Relaxed structures from a DFT study of the reaction SiH2Cl2* → SiHCl2* + H* on Si-terminated IrSi(011) (axes b < a < c) precovered with 8.9 Cl per nm²

They can include metastable forms and reference structures, such as a clean host or a free molecule. Learned potentials proposed many of the starting structures, and made any amorphous part.

A slab (Cl14Ir48Si48), relaxed in rev-vdW-DF2 with the first 48 atoms held:
110
Lattice="13.176 0 0 -5.5698 11.9409 0 0 0 25" pbc="T T F"
Si 6.923 2.416 6
Si -0.296 2.818 6
Si 2.237 5.401 6
Si 8.194 5.803 6
Si -2.449 8.386 6
Si 3.507 8.788 6
Si 6.04 11.371 6
Si -1.179 11.774 6
Ir 0.398 0.6 6.788
Ir 4.62 2.107 6.788
Ir 8.888 3.585 6.788
Ir -0.066 5.092 6.788
Ir 4.201 6.571 6.788
Ir 8.423 8.078 6.788
Ir -0.485 9.556 6.788
Ir 3.737 11.063 6.788
Ir 6.696 0.194 7.05
Ir 10.963 1.672 7.05
Ir 2.009 3.179 7.05
Ir 6.277 4.657 7.05
Ir -2.677 6.164 7.05
Ir 1.59 7.643 7.05
Ir 5.812 9.15 7.05
Ir -3.096 10.628 7.05
Si 2.703 0.961 7.837
Si 8.66 1.364 7.837
Si 11.193 3.947 7.837
Si 3.973 4.349 7.837
Si 6.506 6.932 7.837
Si -0.713 7.334 7.837
Si 1.82 9.917 7.837
Si 7.777 10.319 7.837
Si 12.434 0.724 8.916
Si 5.215 1.126 8.916
Si 7.747 3.709 8.916
Si 0.528 4.111 8.916
Si 3.061 6.694 8.916
Si 9.018 7.096 8.916
Si -1.625 9.68 8.916
Si 4.331 10.082 8.916
Ir 10.131 0.415 9.704
Ir 1.222 1.894 9.704
Ir 5.444 3.401 9.704
Ir 9.712 4.879 9.704
Ir 0.758 6.386 9.704
Ir 5.025 7.864 9.704
Ir -3.929 9.371 9.704
Ir 0.339 10.849 9.704
Ir 7.524 1.513 9.88
Ir 7.119 5.962 9.881
Ir -2.266 11.932 9.948
Ir -1.366 2.997 9.982
Ir 2.838 4.507 9.993
Ir -1.837 7.491 9.997
Ir 2.447 8.959 9.994
Ir 6.651 10.463 9.97
Si 3.498 2.295 10.743
Si 9.512 2.648 10.744
Si 4.847 5.633 10.737
Si 2.628 11.258 10.711
Si -1.187 5.281 10.785
Si 7.313 8.229 10.772
Si 0.174 8.628 10.758
Si -4.546 11.619 10.762
Si 0.159 2.121 11.84
Si 1.388 5.5 11.847
Si 3.942 8.026 11.84
Si -3.316 8.456 11.827
Si 5.201 11.449 11.825
Si 6.099 2.495 11.898
Si 8.619 5.072 11.861
Si -0.757 11.055 11.858
Ir 6.82 0.266 12.446
Ir 6.313 4.809 12.481
Ir 11.021 1.775 12.589
Ir -2.621 6.259 12.621
Ir 1.638 7.755 12.639
Ir 5.876 9.241 12.582
Ir -3.055 10.737 12.561
Ir 4.163 1.32 12.714
Ir 8.377 2.841 12.744
Ir 2.102 3.294 12.66
Ir -0.537 4.355 12.848
Ir 3.73 5.82 12.84
Ir -1.012 8.798 12.769
Ir 3.269 10.288 12.785
Ir 7.528 11.819 12.833
Ir 7.958 7.35 12.861
Si 8.907 0.641 13.629
Si 1.938 0.968 13.644
Si 4.461 3.576 13.617
Si 0.979 10.025 13.619
Si 10.35 3.925 13.665
Si -0.394 6.636 13.693
Si 5.761 6.838 13.712
Si 8.073 9.621 13.698
Cl 11.822 0.818 14.711
Cl 9.328 6.602 14.744
Cl 2.505 6.779 14.729
Cl 4.626 9.577 14.69
Cl -2.235 9.755 14.677
Cl 0.875 3.648 14.754
Cl 4.768 3.386 15.649
Cl 8.715 0.783 15.678
Cl 2.152 0.855 15.698
Cl 10.4 3.81 15.731
Cl 0.904 10.117 15.679
Cl -0.519 6.697 15.757
Cl 5.815 6.761 15.775
Cl 7.938 9.668 15.762
